ThRhAl [P-62m, #189]; r²SCAN; quadrupole coupling size (Al): 5.82 MHz; highest NQR line (Al): 1.62 MHz
NiCu2 [Cmcm, #63]; r²SCAN; quadrupole coupling size (Cu): 1.08 MHz; highest NQR line (Cu): 0.575 MHz